Calculated properties

Task: estimate the LAK result for a two-dimensional crystal of cobalt bromide.
Answer: total magnetic moment per atom 1.0 μB/atom

Q: What does PBEsol give for Heusler Co2MnGa (external pressure of 8 GPa)?
A: The total magnetic moment per atom is 1.0 μB/atom.
In the lab, Co2MnGa (Fm-3m) at ambient pressure shows a saturation moment per atom of 1.02 μB.

Q: What does r2SCAN give for K2Ge2Cr2O7 (P1)?
A: The total magnetic moment per atom is 0.0 μB/atom.

Q: What does PBE+U give for 6H-Ba3FeIr2O9?
A: The total magnetic moment per atom is 0.0 μB/atom.

Q: What does WC give for tetragonal Co1 Pb2 S4 Zn1 (P4/mmm, No. 123) (external pressure of 1 GPa)?
A: The total magnetic moment per atom is 0.2 μB/atom.

Task: estimate the r2SCAN+rVV10 result for a two-dimensional crystal of S3 Se1 V2 (+1% equibiaxial in-plane strain).
Answer: total magnetic moment per atom 0.3 μB/atom

Task: estimate the LDA result for monoclinic Cl6 Ir1 Ni1 (C2, No. 5) (-3% axial strain in the [100] direction).
Answer: total magnetic moment per atom 0.1 μB/atom

Task: estimate the PBEsol result for rhombohedral Cr1 O2 Pt1 (R-3m, No. 166) (remark: not the ground state).
Answer: total magnetic moment per atom 0.7 μB/atom

Q: What does PBE+U give for triclinic Ba4 Eu1 N6 Ti2 (P-1, No. 2)?
A: The total magnetic moment per atom is 0.5 μB/atom.

Q: What does LDA give for Ba2LaFe3O9 (P-3m1) (-1% uniaxial strain along [11-20])?
A: The total magnetic moment per atom is 0.6 μB/atom.

Q: What does r2SCAN give for orthorhombic Lu1 Mn3 O7 Sr2 (Pmmm, No. 47)?
A: The total magnetic moment per atom is 1.0 μB/atom.

Q: What does LDA (VWN) give for cubic tetranickel nitride (biaxially strained by +1% in the (110) plane)?
A: The total magnetic moment per atom is 0.2 μB/atom.

Task: estimate the PBEsol result for CrCo2Al (Fm-3m) (+0.5% biaxial strain in the (111) plane).
Answer: total magnetic moment per atom 0.8 μB/atom
As measured, unstrained CrCo2Al (Fm-3m) has a saturation moment per atom of 0.325 μB (approximate value, sample possibly site-disordered).

Q: What does PBE give for orthorhombic Al1 Fe3 Ni3 Sb1 (Amm2, No. 38) (biaxially strained by +1.5% in the (001) plane)?
A: The total magnetic moment per atom is 0.8 μB/atom.

Task: estimate the AM05 result for tetragonal Co1 K1 O4 (I41/a, No. 88) (constrained to the KRuO4 lattice).
Answer: total magnetic moment per atom 0.3 μB/atom

Task: estimate the PBE+D3(BJ) result for monoclinic Pt1 Se4 V1 (P2/m, No. 10).
Answer: total magnetic moment per atom 0.2 μB/atom